At the HSE level, a tungsten dopant on a silicon site in 3C-CSi (space group F-43m, No. 216) (total magnetization (μB): 1 for q = +1, 2 for q = 0) (remark: such values missed their lab check) shows a relaxation energy (charge +1, from the geometry of charge 0) of 0.31 eV, a Huang Rhys factor (charge +1, from the geometry of charge 0) of 3.7, an effective phonon energy (charge +1, along the +1/0 configuration coordinate) of 77 meV, a relaxation energy (charge 0, from the geometry of charge +1) of 0.30 eV, a Huang Rhys factor (charge 0, from the geometry of charge +1) of 3.6 and an effective phonon energy (charge 0, along the +1/0 configuration coordinate) of 75 meV.
According to HSE, a gold dopant on an aluminum site in corundum (Al2O3) (total magnetization (μB): 0 for q = +2, 1 for q = +1) (remark: such values missed their lab check) has a relaxation energy (charge +2, from the geometry of charge +1) of 1.31 eV, a Huang Rhys factor (charge +2, from the geometry of charge +1) of 19, an effective phonon energy (charge +2, along the +2/+1 configuration coordinate) of 61 meV, a relaxation energy (charge +1, from the geometry of charge +2) of 1.44 eV, a Huang Rhys factor (charge +1, from the geometry of charge +2) of 22 and an effective phonon energy (charge +1, along the +2/+1 configuration coordinate) of 58 meV.
According to HISS, a substitutional carbon atom adjacent to an iron interstitial in Si-I (N↑ − N↓ equivalent to 3 μB at q = +1 and 2 μB at q = 0, higher-lying local minimum at q = 0) (remark: the pair isn't bound at some charges; such values missed their lab check) has a relaxation energy (charge +1, from the geometry of charge 0) of 0.05 eV, a Huang Rhys factor (charge +1, from the geometry of charge 0) of 2.2, an effective phonon energy (charge +1, along the +1/0 configuration coordinate) of 25 meV, a relaxation energy (charge 0, from the geometry of charge +1) of 0.04 eV, a Huang Rhys factor (charge 0, from the geometry of charge +1) of 1.7 and an effective phonon energy (charge 0, along the +1/0 configuration coordinate) of 21 meV.
At the DD-r²SCAN level, an aluminum dopant on a hafnium site adjacent to an oxygen vacancy in monoclinic HfO2 (space group P21/c, No. 14) (on O bonded to 3 Hf at 2.08 Å on average, magnetization 1 μB per cell at charge 0 and 0 μB per cell at charge -1, not the lowest-energy form at charge -1) (remark: such values missed their lab check) shows a relaxation energy (charge 0, from the geometry of charge -1) of 1.08 eV, a Huang Rhys factor (charge 0, from the geometry of charge -1) of 33, an effective phonon energy (charge 0, along the 0/-1 configuration coordinate) of 27 meV, a relaxation energy (charge -1, from the geometry of charge 0) of 0.95 eV, a Huang Rhys factor (charge -1, from the geometry of charge 0) of 30 and an effective phonon energy (charge -1, along the 0/-1 configuration coordinate) of 25 meV.
At the HISS level, a phosphorus dopant on a nitrogen site adjacent to a fluorine interstitial in wurtzite GaN (space group P63mc, No. 186) (N↑ − N↓ equivalent to 0 μB at q = +3 and 1 μB at q = +2, higher-lying local minimum at q = +3) (remark: it has rearranged away from the named sites; one charge is never the lowest (negative U); such values missed their lab check) shows a relaxation energy (charge +3, from the geometry of charge +2) of 0.62 eV, a Huang Rhys factor (charge +3, from the geometry of charge +2) of 16, an effective phonon energy (charge +3, along the +3/+2 configuration coordinate) of 32 meV, a relaxation energy (charge +2, from the geometry of charge +3) of 0.69 eV, a Huang Rhys factor (charge +2, from the geometry of charge +3) of 18 and an effective phonon energy (charge +2, along the +3/+2 configuration coordinate) of 34 meV.
At the HSE level, a carbon dopant on a silicon site adjacent to an oxygen vacancy in α-quartz O2Si (space group P3221, No. 154) (N↑ − N↓ equivalent to 0 μB at q = 0 and 1 μB at q = -1, higher-lying local minimum at q = 0) (remark: it has rearranged away from the named sites; such values missed their lab check) shows a relaxation energy (charge 0, from the geometry of charge -1) of 1.58 eV, a Huang Rhys factor (charge 0, from the geometry of charge -1) of 43, an effective phonon energy (charge 0, along the 0/-1 configuration coordinate) of 31 meV, a relaxation energy (charge -1, from the geometry of charge 0) of 1.67 eV, a Huang Rhys factor (charge -1, from the geometry of charge 0) of 38 and an effective phonon energy (charge -1, along the 0/-1 configuration coordinate) of 38 meV.
At the HISS level, an antimony dopant on a nitrogen site in wurtzite AlN (N↑ − N↓ equivalent to 0 μB at q = +4 and 1 μB at q = +3, higher-lying local minimum at q = +3) (remark: one charge is never the lowest (negative U); the spin is unsure; a lower electronic state was found; an unsure charge correction; such values missed their lab check) shows a relaxation energy (charge +4, from the geometry of charge +3) of 1.04 eV, a Huang Rhys factor (charge +4, from the geometry of charge +3) of 39, an effective phonon energy (charge +4, along the +4/+3 configuration coordinate) of 23 meV, a relaxation energy (charge +3, from the geometry of charge +4) of 1.71 eV, a Huang Rhys factor (charge +3, from the geometry of charge +4) of 76 and an effective phonon energy (charge +3, along the +4/+3 configuration coordinate) of 20 meV.
According to HSE, a palladium dopant on a germanium site in rutile GeO2 (space group P42/mnm, No. 136) (total magnetization (μB): 0 for q = 0, 1 for q = -1) (remark: such values missed their lab check) has a relaxation energy (charge 0, from the geometry of charge -1) of 1.05 eV, a Huang Rhys factor (charge 0, from the geometry of charge -1) of 14, an effective phonon energy (charge 0, along the 0/-1 configuration coordinate) of 67 meV, a relaxation energy (charge -1, from the geometry of charge 0) of 1.11 eV, a Huang Rhys factor (charge -1, from the geometry of charge 0) of 15 and an effective phonon energy (charge -1, along the 0/-1 configuration coordinate) of 67 meV.